DFT results

According to r2SCAN+SOC, the (010) surface of Ti2Te3 (C2/m) (7.5 Å film) (remark: doubtful: it includes the strain energy of another functional's geometry) has a surface formation energy of 0.70 J m⁻².
At the r²SCAN level, the RhAu$_{8}$ (001) surface (No. 139) (d$_{slab}$ = 8.1 Å) shows a surface formation energy of 1.21 J m⁻².
At the rev-vdW-DF2 level, the CaCu$_{2}$Al (11$\bar{2}$0) surface (No. 160) (d$_{slab}$ = 10.4 Å) (remark: doubtful: it includes the strain energy of another functional's geometry) shows a surface formation energy of 1.17 J m⁻².
At the r²SCAN level, the EuZnSbF (100) surface (No. 129) (d$_{slab}$ = 8.5 Å) (remark: doubtful: it includes the strain energy of another functional's geometry) shows a surface formation energy of 0.64 J m⁻².